Benchmark for CeIr5 (F-43m)

Band gap
- calculated, DFT (r2SCAN): 0.00 eV
- calculated, DFT (PBE): 0.00 eV
- lab: 0 eV (AuBe5 type, a metal, no gap)